wurtzite AlN in P63mc, vacancy of Al next to interstitial H, charge +1, spin 3/2, about Cs symmetry, nucleus: Al with 4 N at 1.87 to 1.89 Å, 1.89 Å from the atom with the most spin, mean of 2 alike / HSE (remark: a state with opposed spins is lower; the ground state is unsure; the isotropic part lacks core polarization) / principal ²⁷Al hyperfine value (smallest in size): -9.06 MHz / principal ²⁷Al hyperfine value (middle in size): -9.79 MHz / principal ²⁷Al hyperfine value (largest in size): -10.1 MHz